DFT results

Q: What does r²SCAN give for RuNb3(PO4)6 (R3)?
A: The computed bandgap is 0.74 eV.

Q: What does r²SCAN give for Zr<sub>8</sub>C<sub>4</sub>O<sub>3</sub> (C2/m, monoclinic)?
A: The computed bandgap is 0.00 eV.

Task: estimate the r2SCAN+rVV10 result for K<sub>2</sub>ZnSnTe<sub>4</sub> (I-42m, tetragonal).
Answer: computed bandgap 0.86 eV

Task: estimate the HSE06 result for C16H16O5 (P21).
Answer: computed bandgap 4.08 eV

Q: What does r2SCAN+rVV10 give for La<sub>4</sub>SiAs<sub>2</sub> (I-42d, tetragonal)?
A: The computed bandgap is 0.00 eV.

Task: estimate the HSE06 result for BaAc<sub>2</sub>Mn<sub>2</sub>O<sub>7</sub> (I4/mmm, tetragonal).
Answer: computed bandgap 0.00 eV

Q: What does HSE06 give for Rb<sub>2</sub>ZnI<sub>4</sub> (P2<sub>1</sub>/m, monoclinic)?
A: The computed bandgap is 4.16 eV.

Q: What does r²SCAN give for Cr2MnSnN (P4/mmm)?
A: The computed bandgap is 0.00 eV.